Calculated properties

Crystal  System  Theory  Remark  Fermi-level density of states of cation layer 25 [per eV per cation]
a shorted capacitor of tetragonal (P4mm) BaTiO3 (001) between Pt(001) electrodes  25 cation planes thick, ending in TiO2, fcc Pt strained to fit the film, abrupt single-domain model, planes counted from the interface that the polarization points away from  r2SCAN+rVV10  not checked against measurements  0.18